First-principles data

1. gaseous BMe3(PMe3)⁺, doublet, cation of: trimethyl(trimethylphosphine)boron: ωB97X-D3(BJ) highest Hirshfeld spin population among the methyl ligands 0.68, net spin population on the trimethylphosphane ligand from Hirshfeld partitioning 0.05